First-principles data

cubic carbon in Fd-3m, No. 227, Se on a lattice site / DD-RSH-CAM / distance from the Se atom to its nearest neighbour, C (charge -1) 1.82 Å / displacement of the Se atom from the lattice site (charge -1) 0.28 Å